First-principles data

PoGa2Se4 (I4/m), (101) surface, 9.7 Å film by HSE06 → VBM depth below vacuum 6.10 eV
In4NP3(11-20) (P3m1), 10.0 Å thick layer by PBEsol → VBM depth below vacuum 5.20 eV
BaCdOPo(11-20) (P63mc), 11.1 Å thick layer by HSE06 → VBM depth below vacuum 4.89 eV
NaSbS2, (001) film, about 11 Å thick, with Ag for the outermost Na by BEEF-vdW → VBM depth below vacuum 5.35 eV
CaPb4S5(100) (Immm), 8.3 Å thick layer by PBEsol → VBM depth below vacuum 4.50 eV
NbSe2Cl2 (P-1), two-dimensional crystal, 1L by TASK → VBM depth below vacuum 5.44 eV
HPbOI, P substituting for O in a sheet, 16.7% P by HSE06 → VBM depth below vacuum 5.81 eV
RbZnI3(001) (C2/m), 11.7 Å thick layer by EV93 → VBM depth below vacuum 5.70 eV